Calculated properties

compound & space group & case & theory & remark & result \\
\hline
wurtzite AlN & P63mc & Ge on Al's site next to interstitial N, charge +1, spin 1/2, about Cs symmetry, nucleus: N with 1 N at 1.34 Å and 3 Al at 1.85 to 2.22 Å, part of the defect, 1.34 Å from the atom with the most spin & HSE06 & - & ¹⁴N isotropic hyperfine coupling constant 5.16 MHz; dipolar hyperfine coupling T of ¹⁴N (A∥ = A_iso + 2T) 16.1 MHz; C_Q(¹⁴N) -4.81 MHz; electric field gradient asymmetry parameter 0.67; spin density integrated over the atom's Voronoi cell 0.261 electrons; s-orbital spin population in the atom's PAW sphere 0.005 electrons \\
BN & F-43m & Cu on B's site, charge 0, spin 1, about C2v symmetry, nucleus: N with 3 B at 1.49 to 1.53 Å and 1 Cu at 1.79 Å, 1.79 Å from the atom with the most spin, mean of 2 alike & r²SCAN on HSE06 geometries & in a test radical the isotropic part was over 25% off the all-electron value & ¹⁴N isotropic hyperfine coupling constant 4.10 MHz; dipolar hyperfine coupling T of ¹⁴N (A∥ = A_iso + 2T) 3.49 MHz \\